{"formula": "Na6BaO4", "sg": "No. 137", "xc": "hybrid DFT (HSE06)", "computed smallest valence-to-conduction band separation at the same k-point [eV]": 3.19, "bandgap calculated with spin–orbit coupling (SOC) [eV]": 3.05}
{"formula": "ordered Hf0.75Ti0.25O2", "sg": "No. 2", "xc": "hybrid DFT (HSE06)", "computed smallest valence-to-conduction band separation at the same k-point [eV]": 4.65, "bandgap calculated with spin–orbit coupling (SOC) [eV]": 4.59, "computed lowest direct bandgap including spin-orbit interaction [eV]": 4.65}
{"formula": "CdInSnCl5", "sg": "C2/c", "xc": "r²SCAN+rVV10", "computed smallest valence-to-conduction band separation at the same k-point [eV]": 3.07, "bandgap calculated with spin–orbit coupling (SOC) [eV]": 2.94}
{"formula": "PbSbSe2F", "sg": "P4/nmm", "xc": "hybrid DFT (HSE06)", "computed smallest valence-to-conduction band separation at the same k-point [eV]": 0.38, "bandgap calculated with spin–orbit coupling (SOC) [eV]": 0.21, "computed lowest direct bandgap including spin-orbit interaction [eV]": 0.21}